Calculated properties

Calculations on the aqueous exchange reaction with reactants H₃PO₄ + SiF₃(OGe(OH)₃) and products SiF₃(OP(O)(OH)₂) + Ge(OH)₄ (un-ionized molecules at 1 M in pure water, without explicit solvation) with r²SCAN-D4/SMD//B3LYP-D4 (remark: checked against only a few measurements) yield a Gibbs energy of reaction at 25 °C of 19.9 kJ/mol.

With RPBE//rev-vdW-DF2, we obtain for the elementary step Al(C₂H₅)₂F* + * → Al(C₂H₅)₂* + F* on Al₃Ti(110) with Al termination an activation barrier from the adsorbed reactant of 0.45 eV and an energy of the transition state relative to the gas-phase reactant of 0.03 eV.

With PBE0-D3(BJ)/SMD//B3LYP-D4 with 12 explicit outer waters, we obtain for the aqueous equilibrium [Cr(H2O)6]³⁺ + C2H3O2⁻ ⇌ [Cr(C2H3O2)(H2O)5]²⁺ + H2O (ligand, in any protonation state: acetate) (remark: the same calculation in ωB97M-V/SMD missed its lab check; the method's mean absolute error on like measurements is 2.2 log units) a log10 of the binding constant at 25 °C of 5.1.

With ωB97M-V/C-PCM//B3LYP-D4, we obtain for the Ge(OH)₃-OSi(OH)₃ + HF + H₃O⁺ reaction (aqueous, Ge-O cleavage, SiGe oxide cluster model) (reactants plus 3 explicit H2O, preformed etchant complex conc. 1 M, associative mechanism) (remark: this method missed its lab check) a Gibbs energy of the product complex relative to the separated reactants (25 °C) of 26.9 kJ/mol.

With transition-state theory on ωB97M-V//r²SCAN+rVV10, we obtain for tetrakis(dimethylamido)hafnium adsorbed on a full inhibitor layer of (dimethylamino)trimethylsilane (bound by SiMe3(NMe2) → SiC4H12N* + CH3*; 0.9 per nm²) on bare amorphous Al2O3 (1.11 nm² cell) (remark: not checked against measurements; one patch of a glass that a learned potential made; with estimated vibrations) a Arrhenius activation energy of molecular desorption (250 °C) of 1.13 eV, a log10 of the rate constant of molecular desorption in s⁻¹ (150 °C) of 5.6, a log10 of the rate constant of molecular desorption in s⁻¹ (250 °C) of 8.2 and a log10 of the rate constant of molecular desorption in s⁻¹ (350 °C) of 9.9.

With ωB97M-V//ωB97X-D3(BJ), we obtain for HfOF⁺ → F⁺ + HfO in the gas phase (remark: not checked against measurements) a dissociation energy at 0 K of 15.39 eV.

With HSE06 (partly with r²SCAN force constants) + T-matrix and Boltzmann transport, we obtain for In-site P (P_In) in zinc-blende InAs (F4̄3m) (q = +2, n_def = 1 × 10²⁰ cm⁻³, no scattering by free carriers) (remark: the same calculation in r2SCAN missed its lab check on dopants that give free carriers; the defect's scattering is probably a little low) a mean phonon-defect scattering rate from the force-constant change alone (0.5 THz) of 0.016 ns⁻¹, a mean phonon-defect scattering rate from the force-constant change alone (1 THz) of 0.69 ns⁻¹, a mean phonon-defect scattering rate from the force-constant change alone (1.5 THz) of 29 ns⁻¹ and a mean phonon-defect scattering rate from the force-constant change alone (2 THz) of 71 ns⁻¹.

With ωB97M-V//ωB97X-D3(BJ), we obtain for neutral loss of CHF on electron ionization of gaseous CH₂FCHF (products: CH₂F⁺ + CHF + 2 e⁻) (parent molecule: 1,2-difluoroethyl radical) (remark: not checked against measurements) a thermochemical threshold energy at 0 K of 12.68 eV.

Calculations on the loss of one H atom from adsorbed CH₂C to the Cu(111) surface, leaving CHC* and H* with harmonic transition-state theory on optB88-vdW//rev-vdW-DF2 (remark: the same calculation in rev-vdW-DF2 missed its lab check on barriers) yield a log10 of the forward rate constant in s⁻¹ (200 °C) of 0.8, a log10 of the forward rate constant in s⁻¹ (300 °C) of 2.9, a log10 of the forward rate constant in s⁻¹ (400 °C) of 4.4 and a log10 of the backward rate constant in s⁻¹ (300 °C, per site at unit coverages) of 6.0.

Calculations on Si-site Fe (Fe_Si) in low quartz (SiO₂) with HSE06 yield a distance from the Fe atom to its nearest neighbour, O (charge +1) of 1.69 Å, a displacement of the Fe atom from the lattice site (charge +1) of 0.06 Å, a distance from the Fe atom to its nearest neighbour, O (charge 0) of 1.73 Å, a displacement of the Fe atom from the lattice site (charge 0) of 0.08 Å, a distance from the Fe atom to its nearest neighbour, O (charge -1) of 1.83 Å and a displacement of the Fe atom from the lattice site (charge -1) of 0.14 Å.

With r²SCAN+rVV10, we obtain for a free-standing (101) slab of polar orthorhombic (Pca21) HfO₂ with 8 cation layers (polar axis ∥ c, 1 × (O → N at the P+ surface, O → F at the P− surface)/36 Å²) (remark: not checked against measurements) a surface stress along the cell's 5.01 Å edge (positive if tensile) of -1.07 N/m, a surface stress perpendicular to the cell's 5.01 Å edge (positive if tensile) of 3.90 N/m and a magnitude of the shear surface stress along the cell's 5.01 Å edge of 0.57 N/m.

Calculations on CH3CCHCH adsorbed on Si-terminated PtSi(011) (axes b < a < c) with RPBE//rev-vdW-DF2 (remark: the same calculation in rev-vdW-DF2 missed its lab check) yield a formation energy (against CH4(g) and H2(g)) of 4.40 eV.

Calculations on TiO₂ (anatase, 8 f.u.) with Ti partially replaced by 1 Sc and 1 Ta (most stable of the configurations tested, unstressed P4̄2m structure) with r²SCAN+rVV10 (remark: not checked against measurements) yield a largest displacement of O from its ideal site of 0.13 Å.

Calculations on SiCl₂F₂ on the Ru/Si-terminated CsCl-type RuSi(110) surface with rev-vdW-DF2 yield a zero-point energy change on adsorption of 0.02 eV, a net Bader charge on the adsorbate of -0.04 e, a work function change on adsorption (one adsorbate per 0.97 nm²) of -0.12 eV and a highest harmonic wavenumber of the adsorbate of 947 cm-1.

Calculations on the reaction PH3(g) → PH2* + H* (dissociative adsorption) at the two atoms of one dimer (bare Si and bare Si) on adsorbate-free Si(001)-2×1 with one As atom on the nearest crystallographically similar top site not bonded to the site (lateral cell area of 2.36 nm²) with r²SCAN+rVV10 (remark: this method missed its lab check on barriers; the adsorbed state is at another site) yield an activation barrier (from the adsorbed state) of 0.76 eV.

Calculations on the reactant complex of the gas-phase reaction Mo(cyclo[CH2CHCHCHCHCHCH])(CO)2 + Si(OH)(NH2)3 → MoH(cyclo[CH2CHCHCHCHCHCH])(OSi(NH2)3)(CO)2 (singlet; second reactant: a molecular model of a silanol on nitride; surface modeled: silicon nitride) with PBE0-D3(BJ)//ωB97X-D3(BJ) (remark: not checked against measurements) yield an enthalpy at 298 K relative to the separated reactants of -121.3 kJ/mol.